Within HSE06, of the electrons alone, at long wavelengths, dolomite-type CaSn(BO3)2 is found to have a double refraction of 0.115 and a refractive index n of 1.725. In experiments on it, the size of the birefringence is 0.118 (nordenskioldine) and the refractive index is 1.66 (nordenskiöldine, at 589 nm, along c). monoclinic strontium monoaluminate was studied in r²SCAN, of the electrons alone, at long wavelengths, where its double refraction equals 0.010 and its refractive index n equals 1.659. Experiment gives it a refractive index of 1.649 (at 589 nm, least principal value). Within HSE06, of the electrons alone, at long wavelengths, scheelite-type potassium metaperiodate is found to have a double refraction of 0.022 and a refractive index n of 1.566. Experimentally, it has a refractive index of 1.6205 (tetragonal, at 589 nm). Cu2InAlS4 (space group I-4) was studied in r²SCANh, of the electrons alone, at long wavelengths, where its double refraction equals 0.009 and its refractive index n equals 2.492. Within HSEsol, of the electrons alone, at long wavelengths, MgCd3S4 (space group No. 215) is found to have a double refraction of 0.000 and a refractive index n of 2.202. defect chalcopyrite CdAl2Te4 was studied in HSEsol, of the electrons alone, at long wavelengths, where its double refraction equals 0.007 and its refractive index n equals 2.656. Ge3SiO8 (space group P3221) was studied in r²SCANh, of the electrons alone, at long wavelengths, where its double refraction equals 0.020 and its refractive index n equals 1.640. epsilon-oxovanadium(V) phosphate (space group No. 9) was studied in r²SCAN, of the electrons alone, at long wavelengths, where its double refraction equals 0.163 and its refractive index n equals 2.061. Within r²SCANh, of the electrons alone, at long wavelengths, Ba3WO6 (space group Fm-3m) is found to have a double refraction of 0.000 and a refractive index n of 2.002. MgMo2O5 (space group No. 63) was studied in HSE06, on the structure from r²SCAN+U, of the electrons alone, at long wavelengths, where its double refraction equals 0.270 and its refractive index n equals 2.182. Ca3Ga3SbSi2O14 (space group No. 150) was studied in r²SCANh, of the electrons alone, at long wavelengths, where its double refraction equals 0.026 and its refractive index n equals 1.742. Within HSE06, on the structure from r²SCAN+U, of the electrons alone, at long wavelengths, CoAs2O6 (space group No. 162) is found to have a double refraction of 0.140 and a refractive index n of 1.950. Within HSE06, on the structure from r²SCAN+U, of the electrons alone, at long wavelengths, BaNi4O8 (space group No. 166) is found to have a double refraction of 0.963 and a refractive index n of 2.389. CaNb2O4 (space group No. 57) was studied in r²SCAN, of the electrons alone, at long wavelengths, where its double refraction equals 1.144 and its refractive index n equals 2.813. Within HSE06, on the structure from r²SCAN+U, of the electrons alone, at long wavelengths, Mn4Ta2O9 (space group No. 165) is found to have a double refraction of 0.065 and a refractive index n of 2.068. chalcopyrite copper gallium ditelluride (space group No. 122) was studied in r²SCAN, of the electrons alone, at long wavelengths, where its double refraction equals 0.003 and its refractive index n equals 3.418. Measurements on CuGaTe2 (I-42d) find a refractive index of 2.83 (at 2480 nm). Within r²SCAN, of the electrons alone, at long wavelengths, V2O5 (divanadium pentoxide) (space group No. 85) is found to have a double refraction of 0.510 and a refractive index n of 2.318. Experimentally, V2O5 (Pmmn) has a refractive index of 2.42. AgGaTeS (space group Cc) was studied in r²SCANh, of the electrons alone, at long wavelengths, where its double refraction equals 0.097 and its refractive index n equals 2.709. Li2FeInO4 (space group No. 119) was studied in HSE06, on the structure from r²SCAN+U, of the electrons alone, at long wavelengths, where its double refraction equals 0.081 and its refractive index n equals 2.094. Within r²SCAN, of the electrons alone, at long wavelengths, YScO3 (yttrium orthoscandate) (space group No. 62) is found to have a double refraction of 0.053 and a refractive index n of 2.085. Within r²SCANh, of the electrons alone, at long wavelengths, SrO2 (strontium dioxide) (space group No. 139) is found to have a double refraction of 0.086 and a refractive index n of 1.732. Within r²SCAN, of the electrons alone, at long wavelengths, Li4TiO4 (lithium orthotitanate) (space group No. 63) is found to have a double refraction of 0.057 and a refractive index n of 1.762. Ba2Ge3O8 (space group C2/m) was studied in r²SCANh, of the electrons alone, at long wavelengths, where its double refraction equals 0.031 and its refractive index n equals 1.860. LiCaGaN2 (space group No. 14) was studied in r²SCANh, of the electrons alone, at long wavelengths, where its double refraction equals 0.069 and its refractive index n equals 2.271. CuV2O6 (copper(II) metavanadate) (space group No. 2) was studied in HSE06, on the structure from r²SCAN, of the electrons alone, at long wavelengths, where its double refraction equals 0.151 and its refractive index n equals 2.118. Within HSEsol, of the electrons alone, at long wavelengths, ZnAlPS (space group No. 160) is found to have a double refraction of 0.004 and a refractive index n of 2.497. NaTaN2 (space group No. 8) was studied in HSE06, of the electrons alone, at long wavelengths, where its double refraction equals 0.948 and its refractive index n equals 2.619. Ce3GeO8 (space group No. 121) was studied in r²SCAN, of the electrons alone, at long wavelengths, where its double refraction equals 0.022 and its refractive index n equals 2.533. Within r²SCAN, of the electrons alone, at long wavelengths, Ga2SeS (space group No. 164) is found to have a double refraction of 0.339 and a refractive index n of 2.517. Within HSE06, of the electrons alone, at long wavelengths, Cd2Sb2O7 (space group Fd-3m) is found to have a double refraction of 0.000 and a refractive index n of 1.991. stannite-type Cu2CdSiTe4 was studied in HSE06, of the electrons alone, at long wavelengths, where its double refraction equals 0.051 and its refractive index n equals 3.000. Within r²SCAN0, of the electrons alone, at long wavelengths, Ba2LuSbO6 (space group Fm-3m) is found to have a double refraction of 0.000 and a refractive index n of 1.916.